With MACE-MPA-0 (machine-learned potential), we obtain for InFeB2O6 (R-3, No. 148) (under uniaxial strain of -1% in the [11-20] direction) (remark: not the ground state; without LO-TO splitting) a maximum zone-center phonon frequency (no LO-TO splitting) of 1145 cm^-1. Calculations on CsKBrI (R3m, No. 160) with PBEsol (remark: without LO-TO splitting) yield a maximum zone-center phonon frequency (no LO-TO splitting) of 111 cm^-1. Calculations on LiHg2AlSe4 (I-4, No. 82) (ε_biax = +1% in the (110) plane) with r2SCAN (remark: without LO-TO splitting) yield a maximum zone-center phonon frequency (no LO-TO splitting) of 358 cm^-1. Calculations on CdPSeS2 (C2/m, No. 12) with PET-OMAD-S+D3(BJ) (machine-learned potential) (remark: without LO-TO splitting) yield a maximum zone-center phonon frequency (no LO-TO splitting) of 552 cm^-1.